DFT results

[rev-vdW-DF2] reaction Ru(hfac)2(CO)2* → Ru(CF3C(O)CC(CF3)O)(hfac)(CO)2* + H* on Ru(0001) precovered with 23.9 B per nm², 1.59 nm² cell, hfac: hexafluoroacetylacetonate (remark: this method missed its lab check on clean surfaces' barriers; the barrier may be too high, as the path starts above the reactants' lowest state; the search may have missed a lower arrangement of the layer): ETS − EIS, with the adsorbed reactant as initial state = 1.35 eV, TS energy vs. gas-phase reactant = 0.16 eV
[RPBE//rev-vdW-DF2] bond cleavage in NH₃* to yield NH₂* and H* on Mo(321) with an acetylacetonate adlayer of 1.8 ligands nm⁻², 1.67 nm² cell, acac: acetylacetonate (remark: the layer has a lower arrangement that the search missed): ETS − EIS, with the adsorbed reactant as initial state = 0.88 eV, reverse Ea relative to isolated adsorbed products = 1.62 eV
[r2SCAN+rVV10//rev-vdW-DF2] the reaction CO2* → CO* + O* on Ir(111) precovered with 3.9 CO per nm², 1.03 nm² cell (remark: the same calculation in rev-vdW-DF2 missed its lab check on clean surfaces' barriers): ETS − EIS, with the adsorbed reactant as initial state = 0.67 eV, reverse Ea relative to isolated adsorbed products = 1.41 eV, TS energy vs. gas-phase reactant = 0.39 eV, transition-state destabilisation relative to the clean surface, both energies referenced to the gas (positive = less stable) = 0.23 eV
[rev-vdW-DF2] splitting of surface-bound CH₃OH into surface-bound CH₂OH and H on the rhodium (211) surface already carrying 1.7 cyclopentadienyl ligands per square nanometer, 1.78 nm² cell (remark: this method missed its lab check on clean surfaces' barriers; the search may have missed a lower arrangement of the layer): ETS − EIS, with the adsorbed reactant as initial state = 0.51 eV, reverse Ea relative to isolated adsorbed products = 0.91 eV